Formula & Space group & Case & Theory & Remark & Result \\
\hline
B19 PtMo & - & uniaxial strain ∥ [100]: -0.5% & WC & - & density of states within about 0.2 eV of the Fermi level 0.742 states/eV per atom; mean Fermi velocity 3.663 10⁵ m/s \\
barium palladium rhodium germanide BaPdRhGe$_{2}$ & F222 & ordered, space group I$\bar{4}$m2 & r2SCAN meta-GGA & - & density of states within about 0.4 eV of the Fermi level 0.543 states/eV per atom \\
ZnPbTe2 & P4/mmm & - & WC & - & calculated band gap 0.0 eV \\
In$_{2}$Cu$_{2}$Rh$_{4}$BC & I4/mmm & +6.75% shear, axes [110] and [001] & r2SCAN+SOC & - & density of states within about 0.2 eV of the Fermi level 0.308 states/eV per atom; energy relative to the unstrained cell 5.670 meV/atom; shear stress 2.201 GPa \\
CaCo$_{5}$ intermetallic & P6/mmm & - & SevenNet-l3i5 (machine-learned potential) & - & shear modulus (Hill average) 37.64 GPa; Young's modulus (Hill average) 102.2 GPa; elastic constant C11 149.5 GPa; elastic constant C12 98.31 GPa; elastic constant C13 91.55 GPa; elastic constant C33 238.5 GPa \\
Mg$_{3}$S$_{2}$Se & Imm2 & - & HSE06 hybrid DFT & - & energy relative to the Cc order 0.225 meV/atom \\
platinum cobalt silicide Pt$_{6}$Co$_{5}$Si & Cmmm & - & HSE06 hybrid DFT & doubtful: it includes the strain energy of another functional's geometry & formation energy -0.6 eV/atom \\
strontium zinc oxide Sr$_{4}$ZnO$_{5}$ & I4/m & - & B1WC & - & calculated band gap 4.0 eV \\